Computed values

hexagonal delafossite CuYO2, at p = 10 GPa by r2SCAN => volume 14.3 Å³ per atom
HgLi2SiSe2Te2 (Fmm2) by r2SCAN => volume 27.3 Å³ per atom
BiMgO3 (R-3) by PBEsol => electron band mass 0.68 m_0
Bi2GaInO8 (P-1) by PBEsol => softest optical mode frequency at q = 0 (negative if unstable) 65.65 cm^-1
ZrMgN2 (R-3m), at p = 10 GPa by PET-OMat-S (machine-learned potential) => volume 11.0 Å³ per atom
CuK4CsO2Se (P4/mmm), +1.5% [001] uniaxial strain by PBEsol => volume 28.6 Å³ per atom
1T-vanadium disulfide (P-3m1), -1.2% [11-20] uniaxial strain by rVV10 => electronic density of states near the Fermi level (within about 0.2 eV) 0.601 states/eV per atom, ⟨vF⟩ 3.113 10⁵ m/s, spin polarization around the Fermi energy 4.24 %, maximum local spin moment 0.499 μ_B, E_strained − E_unstrained 1.135 meV per atom, σ_uniaxial (tensile > 0) -1.637 GPa
Al4Ag (R-3m), +2% axial strain along [11-20] at fixed cross-section by PBEsol => electronic density of states near the Fermi level (within about 0.2 eV) 0.330 states/eV per atom, E_strained − E_unstrained 3.129 meV per atom, σ_uniaxial (tensile > 0) 2.912 GPa
rubidium hexafluorotantalate (Fm-3m), +2% [001] uniaxial strain by HSE06+BSE => ground-state direct-exciton binding energy 4.937 eV, lowest bright exciton energy 5.121 eV, n_BSE(589 nm) 1.386
ZnPdRhHf (I-4m2) by SCAN => electronic density of states near the Fermi level (within about 0.2 eV) 0.280 states/eV per atom, ⟨vF⟩ 7.182 10⁵ m/s
Ga4HgP4Te (R3m), -3.6% biaxial strain parallel to (0001) by r²SCAN+rVV10 => electronic density of states near the Fermi level (within about 0.2 eV) 0.141 states/eV per atom, E_strained − E_unstrained 29.84 meV per atom, mean biaxial stress (tension positive) -5.946 GPa
cesium bromide (P6_3/mmc), starting from the wurtzite structure by SCAN+rVV10 => volume 58.8 Å³ per atom